Computed values

Ti2Mo4CoAl (R-3m), (10-17) facet by r2SCAN → workfunction 4.0 eV
YB2C2 (Pbam), (011) facet by r2SCAN → workfunction 3.5 eV
SrRuIn4 (Pmma), (012) facet by r2SCAN → workfunction 3.6 eV
RuSi (ruthenium monosilicide) (Pnma), (011) facet by PBEsol → workfunction 4.7 eV
YReB4 (Pbam), (041) facet by r2SCAN → workfunction 4.0 eV
HfTi2N3 (Pnma), (203) surface by r2SCAN → workfunction 2.5 eV
CaNiGe3 (Pm-3n), (211) facet, spin-unpolarized by r2SCAN → workfunction 3.9 eV
TbIrSi (Pnma), (201) facet by r2SCAN → workfunction 3.6 eV
Zr3TiO (Pm-3m), (211) surface by r2SCAN → workfunction 3.6 eV
SrLaRu2O6 (Pmn21), (210) facet by r2SCAN → workfunction 3.8 eV
Co2BeAl (Fm-3m), (210) facet, spin-unpolarized by r2SCAN → workfunction 4.5 eV
TiFeOs2Al2 (Cmmm), (311) facet by r2SCAN → workfunction 4.8 eV
KBaHfWO6 (F-43m), (110) facet by r2SCAN → workfunction 3.3 eV
YCo2P2 (I4/mmm), (102) facet by r2SCAN → workfunction 4.1 eV
W2Tc3 (P42/mnm), (310) facet by r2SCAN → workfunction 4.6 eV
Hf3O (R-3c), (01-12) facet by r2SCAN → workfunction 3.8 eV